Computed values

DFT (PBEsol) gives a neutral native Bi interstitial (Bi<sub>i</sub>) in CaLa<sub>2</sub>CoBi (P4/mmm) (calculated in a cell of 30 atoms) a DOS within ~0.4 eV of E<sub>F</sub> of 0.628 states/eV per atom.

HSE06 hybrid DFT gives ScHfN<sub>2</sub> (R-3m) a DOS within ~0.4 eV of E<sub>F</sub> of 0.175 states/eV per atom.

WC gives WAl<sub>5</sub> (P6<sub>3</sub>22) a DOS within ~0.4 eV of E<sub>F</sub> of 0.178 states/eV per atom.

HISS predicts that Zr7TaAu2C4As2 (P3m1) (middle pair) has a DOS within ~0.4 eV of E<sub>F</sub> of 0.379 states/eV per atom.